First-principles data

PET-OMat-S (machine-learned potential) run on Ag2 Al1 Ca3 (P4/mmm, No. 123) finished: shear modulus (Hill average) = 18.66 GPa, Young's modulus (Hill average) = 47.87 GPa, elastic constant C11 = 52.91 GPa, elastic constant C12 = 25.64 GPa, elastic constant C13 = 30.05 GPa, elastic constant C33 = 54.10 GPa
PET-OMat-S (machine-learned potential) run on Hf1 Mn1 Pd1 (I4mm, No. 107) finished: shear modulus (Hill average) = 44.59 GPa, Young's modulus (Hill average) = 118.2 GPa, Poisson's ratio (Hill average) = 0.326, longitudinal speed of sound in a polycrystal = 3.909 km/s, transverse speed of sound in a polycrystal = 1.988 km/s, elastic Debye temperature = 259.6 K
Stillinger-Weber (force field) run on Cd2 Hg1 S4 Zn1 (Cm, No. 8) finished: shear modulus (Hill average) = 32.45 GPa, Young's modulus (Hill average) = 83.63 GPa, highest zone-centre vibration of the computed cell = 424.5 cm⁻¹, energy relative to the Pm order with 62% unlike pairs = -2.702 meV/atom, Poisson's ratio (Hill average) = 0.288, longitudinal speed of sound in a polycrystal = 4.476 km/s
PET-MAD-S 1.6 (machine-learned potential) run on Ga1 Ir1 Rh1 Sc3 (I4/mmm, No. 139) finished: shear modulus (Hill average) = 44.15 GPa, Young's modulus (Hill average) = 117.8 GPa, elastic constant C11 = 190.6 GPa, elastic constant C12 = 61.76 GPa, elastic constant C13 = 103.0 GPa, elastic constant C33 = 144.4 GPa
BEEF-vdW run on BaSrHgSi (F-43m) finished: shear modulus (Hill average) = 20.26 GPa, Young's modulus (Hill average) = 49.76 GPa, elastic constant C11 = 60.18 GPa, elastic constant C12 = 15.67 GPa, elastic constant C44 = 19.03 GPa, Poisson's ratio (Hill average) = 0.228
MACE-MPA-0 (machine-learned potential) run on EuPtAl2 (Cmcm) finished: shear modulus (Hill average) = 38.93 GPa, Young's modulus (Hill average) = 99.20 GPa, Poisson's ratio (Hill average) = 0.274, longitudinal speed of sound in a polycrystal = 3.929 km/s, transverse speed of sound in a polycrystal = 2.192 km/s, elastic Debye temperature = 265.3 K
rVV10 run on C₁₂H₁₀Cl₂ZnN₂O₄ (P1̄, No. 2) finished: shear modulus (Hill average) = 8.01 GPa, Young's modulus (Hill average) = 21.38 GPa, Poisson's ratio (Hill average) = 0.335
PBEsol run on As1 Ga6 Sb5 (Pmm2, No. 25) finished: shear modulus (Hill average) = 30.82 GPa, Young's modulus (Hill average) = 77.46 GPa, Poisson's ratio (Hill average) = 0.257, Vickers hardness (empirical estimate) = 4.653 GPa, longitudinal speed of sound in a polycrystal = 4.125 km/s, transverse speed of sound in a polycrystal = 2.360 km/s
PET-MAD-S 1.6+D3(BJ) (machine-learned potential) run on Cs3 H4 Pd2 Rb1 (Amm2, No. 38) finished: shear modulus (Hill average) = 7.04 GPa, Young's modulus (Hill average) = 18.39 GPa, Poisson's ratio (Hill average) = 0.306, longitudinal speed of sound in a polycrystal = 2.321 km/s, transverse speed of sound in a polycrystal = 1.227 km/s, elastic Debye temperature = 139.9 K
PET-OMat-S (machine-learned potential) run on Ag5 In2 (P1̄, No. 2) finished: shear modulus (Hill average) = 9.73 GPa, Young's modulus (Hill average) = 27.85 GPa, Poisson's ratio (Hill average) = 0.431, longitudinal speed of sound in a polycrystal = 2.917 km/s, transverse speed of sound in a polycrystal = 1.017 km/s, elastic Debye temperature = 128.1 K
rev-vdW-DF2 run on TiPtS2Se2 (P-3m1) finished: shear modulus (Hill average) = 25.75 GPa, Young's modulus (Hill average) = 64.51 GPa, elastic constant C11 = 129.9 GPa, elastic constant C12 = 40.08 GPa, elastic constant C13 = 22.38 GPa, elastic constant C33 = 38.18 GPa
MACE-MPA-0 (machine-learned potential) run on Ru3CuAl6 (P3m1) finished: shear modulus (Hill average) = 62.82 GPa, Young's modulus (Hill average) = 162.7 GPa, elastic constant C11 = 218.6 GPa, elastic constant C12 = 97.86 GPa, elastic constant C13 = 74.36 GPa, elastic constant C33 = 262.2 GPa
PET-OMAD-S (machine-learned potential) run on In8 Pb3 (C2/m, No. 12) (remark: doubtful: it relaxed to a cell whose proportions differ from the given one's by over 8%) finished: shear modulus (Hill average) = 7.45 GPa, Young's modulus (Hill average) = 21.08 GPa, Poisson's ratio (Hill average) = 0.414, longitudinal speed of sound in a polycrystal = 2.433 km/s, transverse speed of sound in a polycrystal = 0.931 km/s, elastic Debye temperature = 104.7 K
GFN1-xTB (tight binding) run on Ir8 Nb1 (I4/mmm, No. 139) finished: shear modulus (Hill average) = 104.0 GPa, Young's modulus (Hill average) = 266.4 GPa, elastic constant C11 = 361.0 GPa, elastic constant C12 = 99.09 GPa, elastic constant C13 = 140.4 GPa, elastic constant C33 = 339.6 GPa
PET-MAD-S 1.6 (machine-learned potential) run on Ga4 In3 P3 Sb4 (R3m, No. 160) finished: shear modulus (Hill average) = 28.26 GPa, Young's modulus (Hill average) = 71.91 GPa, elastic constant C11 = 89.49 GPa, elastic constant C12 = 32.34 GPa, elastic constant C13 = 29.50 GPa, elastic constant C33 = 113.7 GPa
PET-OMat-S (machine-learned potential) run on In1 Lu1 Sr2 Te4 (Imma, No. 74), C2/m order with 62% unlike pairs finished: shear modulus (Hill average) = 17.65 GPa, Young's modulus (Hill average) = 45.00 GPa, highest zone-centre vibration of the computed cell = 148.4 cm⁻¹, energy relative to the P2/m order with 46% unlike pairs = 1.339 meV/atom, Poisson's ratio (Hill average) = 0.275, longitudinal speed of sound in a polycrystal = 3.124 km/s
PBEsol run on Hf2 N3 Na1 (P3̄m1, No. 164) finished: shear modulus (Hill average) = 91.62 GPa, Young's modulus (Hill average) = 226.6 GPa, elastic constant C11 = 388.6 GPa, elastic constant C12 = 108.2 GPa, elastic constant C13 = 40.66 GPa
SevenNet-l3i5 (machine-learned potential) run on Au2 Cd1 Se3 Si1 Te1 (Cm, No. 8), at 0.5 GPa finished: shear modulus (Hill average) = 8.65 GPa, Young's modulus (Hill average) = 22.97 GPa, Poisson's ratio (Hill average) = 0.327, longitudinal speed of sound in a polycrystal = 2.235 km/s, transverse speed of sound in a polycrystal = 1.132 km/s, elastic Debye temperature = 125.0 K
MACE-MPA-0 (machine-learned potential) run on Sr2TiPtO6 (P4/mbm) finished: shear modulus (Hill average) = 68.01 GPa, Young's modulus (Hill average) = 178.6 GPa, highest zone-centre vibration of the computed cell = 760.2 cm⁻¹, energy relative to the I4/m order = 13.60 meV/atom, Poisson's ratio (Hill average) = 0.313, longitudinal speed of sound in a polycrystal = 6.052 km/s
MACE-MPA-0 (machine-learned potential) run on Ag3 Al2 Co2 (C2/m, No. 12) finished: shear modulus (Hill average) = 37.85 GPa, Young's modulus (Hill average) = 101.4 GPa, Poisson's ratio (Hill average) = 0.339, longitudinal speed of sound in a polycrystal = 4.408 km/s, transverse speed of sound in a polycrystal = 2.175 km/s, elastic Debye temperature = 296.9 K
PET-OMat-S (machine-learned potential) run on Sc1 Se2 Tl1 (R3̄m, No. 166) finished: shear modulus (Hill average) = 24.05 GPa, Young's modulus (Hill average) = 60.75 GPa, elastic constant C11 = 75.12 GPa, elastic constant C12 = 22.62 GPa, elastic constant C13 = 27.77 GPa, elastic constant C33 = 78.63 GPa
MACE-MPA-0+D3(BJ) (machine-learned potential) run on O3 Pt1 Sr1 (Cmcm, No. 63) finished: shear modulus (Hill average) = 62.69 GPa, Young's modulus (Hill average) = 164.3 GPa, Poisson's ratio (Hill average) = 0.310, longitudinal speed of sound in a polycrystal = 5.097 km/s, transverse speed of sound in a polycrystal = 2.674 km/s, elastic Debye temperature = 383.4 K
PET-MAD-S 1.6 (machine-learned potential) run on Cd1 Mg5 S2 Se4 (P1, No. 1) finished: shear modulus (Hill average) = 18.24 GPa, Young's modulus (Hill average) = 48.89 GPa, Poisson's ratio (Hill average) = 0.340, longitudinal speed of sound in a polycrystal = 4.754 km/s, transverse speed of sound in a polycrystal = 2.339 km/s, elastic Debye temperature = 265.7 K
PET-OMat-S (machine-learned potential) run on Zr3Pt4As4 (I-42m), on the lattice of Zr3Pt4Sb4 finished: shear modulus (Hill average) = 30.54 GPa, Young's modulus (Hill average) = 80.26 GPa, elastic constant C11 = 98.13 GPa, elastic constant C12 = 55.80 GPa, elastic constant C13 = 60.41 GPa, elastic constant C33 = 97.20 GPa
PET-OMat-S (machine-learned potential) run on Al2 Ga1 Pt6 Zn3 (Cmmm, No. 65) finished: shear modulus (Hill average) = 58.27 GPa, Young's modulus (Hill average) = 156.9 GPa, Poisson's ratio (Hill average) = 0.347, longitudinal speed of sound in a polycrystal = 4.211 km/s, transverse speed of sound in a polycrystal = 2.040 km/s, elastic Debye temperature = 278.5 K
SevenNet-0+D3(BJ) (machine-learned potential) run on CdZn3O4 (Cm) finished: shear modulus (Hill average) = 29.57 GPa, Young's modulus (Hill average) = 82.34 GPa, Poisson's ratio (Hill average) = 0.393, longitudinal speed of sound in a polycrystal = 5.339 km/s, transverse speed of sound in a polycrystal = 2.246 km/s, elastic Debye temperature = 320.0 K
SevenNet-0 (machine-learned potential) run on Co8 Nb2 Ni1 Ta1 (P3m1, No. 156) finished: shear modulus (Hill average) = 46.28 GPa, Young's modulus (Hill average) = 129.6 GPa, elastic constant C11 = 297.4 GPa, elastic constant C12 = 186.8 GPa, elastic constant C13 = 171.3 GPa, elastic constant C33 = 297.2 GPa
PET-OMat-S (machine-learned potential) run on S1 Te1 Ti6 (Pm, No. 6) finished: shear modulus (Hill average) = 43.79 GPa, Young's modulus (Hill average) = 116.8 GPa, highest zone-centre vibration of the computed cell = 348.8 cm⁻¹, energy relative to the Amm2 order with 0% unlike pairs = 0.381 meV/atom, Poisson's ratio (Hill average) = 0.333, longitudinal speed of sound in a polycrystal = 5.647 km/s
EAM (force field) run on Fe7 Pb1 (I4/mmm, No. 139) finished: shear modulus (Hill average) = 52.06 GPa, Young's modulus (Hill average) = 139.1 GPa, elastic constant C11 = 240.8 GPa, elastic constant C12 = 93.09 GPa, elastic constant C13 = 124.0 GPa, elastic constant C33 = 144.0 GPa
MACE-MPA-0 (machine-learned potential) run on Ir7 Ni2 (P3̄1m, No. 162) finished: shear modulus (Hill average) = 173.8 GPa, Young's modulus (Hill average) = 447.9 GPa, elastic constant C11 = 634.8 GPa, elastic constant C12 = 248.6 GPa, elastic constant C13 = 208.3 GPa, elastic constant C33 = 583.9 GPa
MACE-MPA-0 (machine-learned potential) run on NaCd2InS4 (Cm) finished: shear modulus (Hill average) = 12.19 GPa, Young's modulus (Hill average) = 33.27 GPa, Poisson's ratio (Hill average) = 0.365, longitudinal speed of sound in a polycrystal = 3.889 km/s, transverse speed of sound in a polycrystal = 1.794 km/s, elastic Debye temperature = 200.8 K
SevenNet-0 (machine-learned potential) run on Cu1 La3 Pb1 S7 (P6₃, No. 173) finished: shear modulus (Hill average) = 16.24 GPa, Young's modulus (Hill average) = 43.13 GPa, elastic constant C11 = 75.46 GPa, elastic constant C12 = 31.68 GPa, elastic constant C13 = 36.10 GPa, elastic constant C33 = 39.76 GPa